First-principles data

perovskite-type SrTiO3 in which barium replaces 4 of the strontium atoms in 8 formula units, one quasi-random cell, (110) film clamped to the lattice of SrRuO3, space group Cc, pseudocubic axes a ≤ b by PBEsol (remark: the same calculation in PBEsol on the r2SCAN+rVV10 structure missed its lab check; functionals give different space groups; for one orientation of the dopants) => high-frequency dielectric constant along a 6.08, electronic dielectric constant ε_∞ along b 6.08, electronic (ion-clamped) permittivity along c 6.36
(In, Sb) co-doped rutile TiO2 with 1 In and 1 Sb on Ti sites in 16 formula units, most stable ordering identified (P1), optimized at zero stress, undistorted rutile axes labeled so that a ≤ b by PBEsol on r²SCAN+rVV10 geometries (remark: this method missed its lab check; the rutile cell can't hold a distortion that may lower it) => high-frequency dielectric constant along a 6.79, electronic dielectric constant ε_∞ along b 6.78, electronic (ion-clamped) permittivity along c 8.02
In-doped rutile TiO2 with 2 In replacing Ti and 2 interstitial H per 8 formula units, stress-free Pm cell, most stable ordering found, in the frame of the ideal rutile cell with a ≤ b by PBEsol on r²SCAN+rVV10 geometries (remark: this method missed its lab check) => high-frequency dielectric constant along a 6.06, electronic dielectric constant ε_∞ along b 6.29, electronic (ion-clamped) permittivity along c 6.61
anatase-type TiO2 with Ti-site co-doping by 1 B and 1 Ta per 16 formula units, lowest-energy configuration found, zero stress, space group P1, axes of the ideal anatase cell with a ≤ b by LDA (remark: the same calculation in PBEsol on the r2SCAN+rVV10 structure missed its lab check) => high-frequency dielectric constant along a 6.37, electronic dielectric constant ε_∞ along b 6.54, electronic (ion-clamped) permittivity along c 5.95